DFT results

PdSnIrSbS2 in Pca21 | r2SCAN+rVV10 | bulk elastic modulus: 133 GPa